compound & symmetry & case & method & result & experimental value \\
\hline
TiPd2O6 & P-31m & - & DFT-HSE06 & a-axis length 4.990 angstrom; lattice constant c 4.255 angstrom; mass density 6.455 g/cm^3; mean nearest-neighbor separation 1.971 angstrom; mean bond length at the Ti site for 6-fold coordination 1.976 angstrom & - \\
RhPt2Zn & Cmmm & Co substituting for Rh, 1 in 8 & DFT-r2SCAN & a-axis length 5.522 angstrom; lattice parameter b 7.547 angstrom; lattice constant c 2.746 angstrom; ⟨d$_{NN}$⟩ (dopant site, 12-fold coordination) 2.710 angstrom; relative change in mean atomic volume -0.365 % & - \\
monoclinic Ba$_{2}$BiNbO$_{6}$ & C2/m & - & DFT-HSE06 & a-axis length 10.43 angstrom; lattice parameter b 6.032 angstrom; lattice constant c 6.087 angstrom; mass density 7.142 g/cm^3; mean nearest-neighbor separation 2.164 angstrom; β (conventional cell) 125.2 degrees & - \\
orthorhombic Ti$_{2}$NbB$_{4}$ & Immm & - & DFT-r2SCAN & a-axis length 3.061 angstrom; lattice parameter b 3.286 angstrom; lattice constant c 13.82 angstrom & - \\
tetragonal UCo$_{2}$Ge$_{2}$ & I4/mmm & Ni dopant on a Co site (Ni$_{Co}$), 1 in 10 & DFT-PBEsol & a-axis length 3.959 angstrom; lattice constant c 9.673 angstrom; ⟨d$_{NN}$⟩ (dopant site, 4-fold coordination) 2.320 angstrom; relative change in mean atomic volume 0.242 % & - \\
orthorhombic TiPt$_{5}$ & Cmmm & - & DFT-r2SCAN & a-axis length 3.879 angstrom; lattice parameter b 11.81 angstrom; lattice constant c 3.967 angstrom; mass density 18.70 g/cm^3; mean nearest-neighbor separation 2.718 angstrom; minimum interatomic distance 2.695 angstrom & - \\
cubic Ag$_{3}$Cd & Pm-3m & - & DFT-r2SCAN & a-axis length 4.159 angstrom; mass density 10.06 g/cm^3; mean nearest-neighbor separation 2.941 angstrom; mean bond length at the Ag site for 12-fold coordination 2.941 angstrom & - \\
tetragonal NbW$_{2}$MoCo$_{8}$ & P-4m2 & - & DFT-r2SCAN & a-axis length 4.731 angstrom; lattice constant c 6.702 angstrom & - \\
WN2 & Fm-3m & - & DFT-r2SCAN & a-axis length 4.901 angstrom; mean nearest-neighbor separation 2.122 angstrom; mean bond length at the W site for 8-fold coordination 2.122 angstrom & - \\
triclinic Hf$_{2}$ZrTiSe$_{8}$ & P1 & Cl dopant on a Se site (Cl$_{Se}$) (site 4 of 8), 1 in 16 & r2SCAN+D3(BJ) & a-axis length 3.693 angstrom; lattice parameter b 6.399 angstrom; lattice constant c 12.86 angstrom; ⟨d$_{NN}$⟩ (dopant site, 3-fold coordination) 2.661 angstrom; relative change in mean atomic volume -0.885 % & - \\
Ta2Mo2SSe7 & Pm & Te substituting for Se (site 4 of 7), 1 in 14 & r2SCAN+D3(BJ) & a-axis length 5.855 angstrom; lattice parameter b 3.381 angstrom; lattice constant c 12.96 angstrom; ⟨d$_{NN}$⟩ (dopant site, 3-fold coordination) 2.758 angstrom; relative change in mean atomic volume 1.991 % & - \\
monoclinic Ir$_{3}$Pt & C2/m & - & DFT-r2SCAN & a-axis length 4.742 angstrom; lattice parameter b 2.738 angstrom; lattice constant c 9.057 angstrom & - \\
tetragonal CaAl$_{2}$Te$_{4}$ & I422 & - & DFT-HSE06 & a-axis length 8.147 angstrom; lattice constant c 6.677 angstrom; mass density 4.529 g/cm^3; mean nearest-neighbor separation 2.742 angstrom; minimum interatomic distance 2.626 angstrom & - \\
monoclinic CdZn$_{5}$O$_{6}$ & Pm & - & DFT-r2SCAN & a-axis length 5.677 angstrom; lattice parameter b 3.264 angstrom; lattice constant c 8.065 angstrom & - \\
A15 Ta$_{3}$Sn & - & Zn dopant on a Ta site (Zn$_{Ta}$), 1 in 24 & DFT-r2SCAN & a-axis length 5.287 angstrom; ⟨d$_{NN}$⟩ (dopant site, 14-fold coordination) 3.098 angstrom; relative change in mean atomic volume -0.330 % & - \\
cubic MgO & Fm-3m & Ga dopant on a Mg site (Ga$_{Mg}$), 6.25% Ga & DFT-r2SCAN & a-axis length 4.225 angstrom; ⟨d$_{NN}$⟩ (dopant site, 6-fold coordination) 2.185 angstrom; relative change in mean atomic volume 2.153 % & - \\
tetragonal Pd$_{9}$Au$_{2}$Zn & P4/mmm & - & DFT-r2SCAN & a-axis length 3.958 angstrom; lattice constant c 11.63 angstrom & - \\
trigonal W$_{2}$MoSe$_{2}$Te$_{4}$ & P3m1 & - & r2SCAN+rVV10 & a-axis length 3.456 angstrom; lattice constant c 21.52 angstrom & - \\
tetragonal Ag$_{3}$BiSe$_{4}$ & I-42m & Na dopant on an Ag site (Na$_{Ag}$) (site 1 of 2), 1 in 12 & DFT-r2SCAN & a-axis length 6.192 angstrom; lattice constant c 11.97 angstrom; ⟨d$_{NN}$⟩ (dopant site, 4-fold coordination) 2.827 angstrom; relative change in mean atomic volume 1.247 % & - \\
L10 NiFe & P4/mmm & Co substituting for Fe, 1 in 16 & DFT-r2SCAN & a-axis length 2.508 angstrom; lattice constant c 3.540 angstrom; ⟨d$_{NN}$⟩ (dopant site, 12-fold coordination) 2.488 angstrom; relative change in mean atomic volume -0.251 % & - \\
tetragonal GaAl$_{3}$P$_{2}$As$_{2}$ & P-4m2 & - & DFT-r2SCAN & a-axis length 3.939 angstrom; lattice constant c 11.13 angstrom & - \\
L1₂-ordered Pt$_{3}$Ag & - & - & DFT-r2SCAN & a-axis length 3.968 angstrom & a = 3.9 Å (AuCu3 I type (L1_2)) \\
Cu5Sn & Cmmm & - & DFT-r2SCAN & a-axis length 3.840 angstrom; lattice parameter b 10.75 angstrom; lattice constant c 3.821 angstrom; mass density 9.190 g/cm^3; mean nearest-neighbor separation 2.560 angstrom; minimum interatomic distance 2.500 angstrom & - \\
TaW5Mo & Fmm2 & V substituting for W (site 1 of 5), 10% V & DFT-r2SCAN & a-axis length 3.162 angstrom; lattice parameter b 4.500 angstrom; lattice constant c 31.32 angstrom; ⟨d$_{NN}$⟩ (dopant site, 8-fold coordination) 2.715 angstrom; relative change in mean atomic volume -1.209 % & - \\